Computed values

Within RPBE, Zr2Ga3 (space group Fdd2) (remark: +1.17 eV and +1.16 eV on other faces) is found to have a RPBE adsorption energy difference ΔE_H − ΔE_OH of 0.93 eV.

Within RPBE, Zr<sub>2</sub>TiN<sub>2</sub> (space group Immm, no. 71) (slab: large) (remark: +0.64 eV on another face) is found to have a RPBE adsorption energy difference ΔE_H − ΔE_OH of 0.91 eV.

Ta<sub>10</sub>Al<sub>6</sub>B (space group P-31m, no. 162) was studied in RPBE (remark: +0.84 eV on another face), where its RPBE adsorption energy difference ΔE_H − ΔE_OH equals 0.51 eV.

Within RPBE, Zr<sub>3</sub>Hg (space group Pm-3n, no. 223) (remark: +1.13 eV and +0.86 eV on other faces) is found to have a RPBE adsorption energy difference ΔE_H − ΔE_OH of 1.11 eV.